Simulation summary

Formula; Space group; Case; Method; Result
RuPt₅; C2/m; at 16 GPa; DFT (PBEsol); incompressibility 380 GPa
MnCo3Al2; P-3m1; +1.5% uniaxial strain along [0001]; PET-OMat-S (machine-learned potential); mean atomic volume 11.7 Å³/atom
Hf2PtSe3Te3; Cm; +0.8% uniaxial strain along [100]; rev-vdW-DF2; mean atomic volume 26.4 Å³/atom
In₂AlGaSe₆; P1; +0.75% uniaxial strain along [001]; HSE06 hybrid DFT; longest Se–X distance (X = first-shell neighbor) 2.649 angstrom